Crystal, Case, Functional, Remark, Result
Cl-terminated Ge(100)-(2×1) (one Cl per dimer atom), "Ru atom (in O4Ru; bonded to 4 O) of reacted RuO4 (inserted into a surface bond), coverage 0.78 × 10¹⁴ cm⁻²", PBEsol ΔSCF on r²SCAN+rVV10 geometries, "not checked against measurements; other products may be lower; less sure, as electrons probably drifted into a level that the hole pulls down; less sure for a transition metal in a compound", EB(Ru 3d5/2) − EB(Ru 3d5/2 of Ru bonded to 4 O in gas-phase RuO4) -7.01 eV
"hydroxylated α-Al2O3(0001), with 15.3 bridging OH per nm²", "Ru atom (in a molecule with no bond to the surface; bonded to 7 C) of intact adsorbed tricarbonyl(1,3-cyclohexadiene)ruthenium, coverage 0.73 per nm²", r²SCAN ΔSCF on r²SCAN+rVV10 geometries, not checked against measurements; less sure for a transition metal in a compound, core-level Ru 3d5/2 binding-energy shift (relative to Ru bonded to 7 C in gaseous Ru(chd)(CO)3) -0.85 eV; initial-state part of the Ru 3d5/2 shift (relative to Ru bonded to 7 C in gaseous Ru(chd)(CO)3) -0.13 eV; final-state (screening) part of the Ru 3d5/2 shift (relative to Ru bonded to 7 C in gaseous Ru(chd)(CO)3) -0.72 eV